Computed values

When monoclinic LaCu₆ is calculated with r2SCAN, the bulk modulus B0 is 105 GPa.

We ran r2SCAN on Nb₇W (I4/mmm, No. 139) and found that its bulk modulus B0 is 188 GPa.

When samarium metaphosphate (C222₁, No. 20) is calculated with r2SCAN, the bulk modulus B0 is 79 GPa.

We ran r2SCAN+rVV10 on SrLaPt (Pnma) and found that its bulk modulus B0 is 47 GPa.

When CsKTe₂ (P6̄2m, No. 189) is calculated with r2SCAN+rVV10, the bulk modulus B0 is 14 GPa.

When Gd2Al3Si4 (Cmce) is calculated with r2SCAN, the bulk modulus B0 is 88 GPa.

We ran r2SCAN on Nb₆GaC₄ (Cmcm, No. 63) and found that its bulk modulus B0 is 239 GPa.

We ran r2SCAN on antiperovskite Mn₃InN and found that its bulk modulus B0 is 103 GPa.